{"compound": "TaSn2Pt2Se10", "space_group": "P-3m1", "system": "neutral Ta-on-Pt antisite, 45-atom cell", "method": "rVV10", "density of states within about 0.4 eV of the Fermi energy [states/eV per atom]": 0.343}
{"compound": "Ag10In3Sb2Sn", "space_group": "Pm", "method": "OFR2", "density of states within about 0.4 eV of the Fermi energy [states/eV per atom]": 0.322}
{"compound": "nine-layer rhombohedral barium ruthenium trioxide", "system": "sulfur substituting for oxygen (site 2 of 2), sublattice concentration 1/18", "method": "r²SCAN", "density of states within about 0.4 eV of the Fermi energy [states/eV per atom]": 0.591}
{"compound": "Al4AsN2P", "space_group": "R3m", "system": "mercury substituting for aluminum (site 4 of 4), sublattice concentration 1/16", "method": "HSE06", "density of states within about 0.4 eV of the Fermi energy [states/eV per atom]": 0.073}
{"compound": "In2ScTe4", "space_group": "Imma", "method": "PBEsol", "density of states within about 0.4 eV of the Fermi energy [states/eV per atom]": 0.400}
{"compound": "Al8CuMoTa", "space_group": "Cm", "method": "HISS", "remark": "doubtful: the average over energy may be far from the value at the Fermi level itself, and can even change the other way", "density of states within about 0.4 eV of the Fermi energy [states/eV per atom]": 0.158}
{"compound": "GeLa2Zn", "space_group": "Fm-3m", "system": "calcium substituting for lanthanum, sublattice concentration 1/16", "method": "PBEsol", "density of states within about 0.4 eV of the Fermi energy [states/eV per atom]": 0.715}
{"compound": "S2SeSn2Te", "space_group": "Pmc21", "method": "r²SCAN", "density of states within about 0.4 eV of the Fermi energy [states/eV per atom]": 0.115}